First-principles data

When the (100) facet of monoclinic Fe4Pt2Pd2Ni (space group C2/m, monoclinic) (5.4 Å thick layer) is calculated with PET-OMat-S (machine-learned potential), the surface energy σ is 1.88 J/m^2.
We ran r²SCAN+D3(BJ) on the neutral Ni self-interstitial in trigonal RhNi3Se8 (space group P-3m1, trigonal) (36-atom cell, chemical potentials of the pure elements) and found that its E_f is -0.17 eV.
When the (100) facet of tetragonal Ru5Ir4 (space group I4/mmm, tetragonal) (12.1 Å thick layer) is calculated with DFT (r2SCAN), the N(E) within ~0.2 eV of E_F is 1.097 states/eV per atom.
We ran DFT (PBEsol) on a neutral O vacancy (site 2 of 3) in Sr2Zn3O5 (space group Immm) (50-atom cell, from the pure elements) and found that its E_f is 4.02 eV.
When SrMgC4 (space group C2/m) is calculated with BEEF-vdW, the electron effective mass is 0.50 mₑ.
We ran DFT (PBEsol) on SrCaCo4N4 (space group I422) and found that its volume per atom is 14.2 Å³ per atom.
We ran hybrid DFT (HSE06) on N substituting for O (site 5 of 7) in LaTi3O7 (space group P21/m) (1 in 28) (remark: doubtful: the cell isn't fully relaxed) and found that its substitution energy E_sub is 2.57 eV.
When a neutral Na vacancy in hexagonal NaZnP (space group P63/mmc, hexagonal) (supercell size: 24 atoms) is calculated with hybrid DFT (HSE06), the theoretical maximum bandgap in the neighbourhood of the Fermi energy is 1.973 eV and the theoretical energy gap between occupied and unoccupied states is 0.000 eV.
We ran DFT (r2SCAN) on tetragonal FeNi6 (space group I4/mmm, tetragonal) and found that its N(E) within ~0.4 eV of E_F is 0.996 states/eV per atom, its spin polarization near E_F is -73.00 % and its maximum spin magnetic moment on a single atom is 2.872 Bohr magnetons.
We ran DFT (r2SCAN) on tetragonal Sr4Au2O (space group I4/mmm, tetragonal) and found that its mass per unit volume is 6.298 g/cm³, its average nearest-neighbor distance ⟨d_NN⟩ is 2.773 Å, its lattice parameter a is 4.967 Å, its unit-cell edge length c is 16.25 Å and its mean nearest-neighbour (NN) distance of strontium for a coordination number of 2 is 2.737 Å.
When a neutral Sn vacancy in monoclinic Au3InGaSn (space group P21/m, monoclinic) (24-atom cell, chemical potentials of the pure elements) is calculated with PET-OMAD-S (machine-learned potential), the E_f is 1.12 eV.
We ran hybrid DFT (HSE06) on S-site P (site 1 of 2) in monoclinic Ge3S2Se (space group P21/m, monoclinic) (x_P = 25%) and found that its theoretical energy gap between occupied and unoccupied states is 0.000 eV.
We ran r²SCAN+SOC on monoclinic Ni2Au2In (space group C2/c, monoclinic) and found that its N(E) within ~0.4 eV of E_F is 0.628 states/eV per atom.
We ran DFT (PBEsol) on the (100) surface of Ti2IrGe2 (space group P4/mnc) (9.6 Å film) and found that its surface energy σ is 1.73 J/m^2.
We ran HISS on the (110) facet of orthorhombic Rh2ZnB (space group Cmcm, orthorhombic) (13.9 Å thick layer) and found that its WF is 4.07 eV.
We ran hybrid DFT (HSE06) on Zn2PbMnO6 (space group R3) and found that its theoretical band gap E_g is 2.46 eV.